DFT-r2SCAN gives La2CuAlSe5 (Cmc21) a G-modulus of 32.9 GPa, an elastic modulus (E) of 84.3 GPa, a Poisson ratio of 0.28, a volumetric mass density of 5.80 g/cm³, a hydrostatic bulk modulus of 61.7 GPa and an elastic anisotropy (universal index) of 0.38.

r²SCAN+rVV10 predicts that C20H24N2O10 (P-1) has a G-modulus of 9.9 GPa, an elastic modulus (E) of 26.2 GPa, a Poisson ratio of 0.33, a volumetric mass density of 1.62 g/cm³, a hydrostatic bulk modulus of 19.1 GPa and an elastic anisotropy (universal index) of 6.4.

DFT-r2SCAN predicts that EuMnOSe (Cmc21) has a G-modulus of 28.1 GPa, an elastic modulus (E) of 73.1 GPa, a Poisson ratio of 0.30, a volumetric mass density of 5.99 g/cm³, a hydrostatic bulk modulus of 61.4 GPa and an elastic anisotropy (universal index) of 0.92.

DFT-r2SCAN gives LaNiCuGe2 (P4/nmm) a G-modulus of 60.5 GPa, an elastic modulus (E) of 154 GPa, a Poisson ratio of 0.27, a volumetric mass density of 7.70 g/cm³, a hydrostatic bulk modulus of 112 GPa and an elastic anisotropy (universal index) of 0.34.

DFT-r2SCAN predicts that La3CuAl3Ge2 (P-62m) has a G-modulus of 27.4 GPa, an elastic modulus (E) of 73.0 GPa, a Poisson ratio of 0.33, a volumetric mass density of 5.75 g/cm³, a hydrostatic bulk modulus of 70.0 GPa and an elastic anisotropy (universal index) of 6.9.

DFT-r2SCAN predicts that Rh2GaAl (P4/mmm) has a G-modulus of 96.5 GPa, an elastic modulus (E) of 252 GPa, a Poisson ratio of 0.31, a volumetric mass density of 9.41 g/cm³, a hydrostatic bulk modulus of 216 GPa and an elastic anisotropy (universal index) of 0.08.

DFT-r2SCAN gives Ho2NiSn6 (Cmmm) a G-modulus of 45.2 GPa, an elastic modulus (E) of 112 GPa, a Poisson ratio of 0.24, a volumetric mass density of 8.51 g/cm³, a hydrostatic bulk modulus of 70.1 GPa and an elastic anisotropy (universal index) of 0.21.

DFT-r2SCAN predicts that L12 CrPd3 has a G-modulus of 57.2 GPa, an elastic modulus (E) of 154 GPa, a Poisson ratio of 0.35, a volumetric mass density of 10.5 g/cm³, a hydrostatic bulk modulus of 169 GPa and an elastic anisotropy (universal index) of 1.3.

DFT-r2SCAN gives LaPt2Al4Si (P4/nmm) a G-modulus of 60.0 GPa, an elastic modulus (E) of 154 GPa, a Poisson ratio of 0.29, a volumetric mass density of 7.44 g/cm³, a hydrostatic bulk modulus of 121 GPa and an elastic anisotropy (universal index) of 0.12.

DFT-r2SCAN gives Nb5W2 (I4/mmm) a G-modulus of 49.9 GPa, an elastic modulus (E) of 138 GPa, a Poisson ratio of 0.39, a volumetric mass density of 11.4 g/cm³, a hydrostatic bulk modulus of 207 GPa and an elastic anisotropy (universal index) of 0.81.

r²SCAN+rVV10 gives Ba6Se5S (C2/m) a G-modulus of 24.0 GPa, an elastic modulus (E) of 60.4 GPa, a Poisson ratio of 0.26, a volumetric mass density of 4.88 g/cm³, a hydrostatic bulk modulus of 41.5 GPa and an elastic anisotropy (universal index) of 1.1.

DFT-r2SCAN predicts that Nb3Mo3AlSn (R3) has a G-modulus of 94.4 GPa, an elastic modulus (E) of 244 GPa, a Poisson ratio of 0.30, a volumetric mass density of 8.75 g/cm³, a hydrostatic bulk modulus of 199 GPa and an elastic anisotropy (universal index) of 0.26.